We ran r²SCAN on TiN (space group Fm-3m) (in biaxial tension in (100), equal strains in the plane, free along its normal) and found that its length of the most stretched Ti–N bond at 0% biaxial strain is 2.116 Å, its length of the most stretched Ti–N bond at 0.8% biaxial strain is 2.133 Å, its length of the most stretched Ti–N bond at 2% biaxial strain is 2.158 Å and its length of the most stretched Ti–N bond at 4% biaxial strain is 2.200 Å.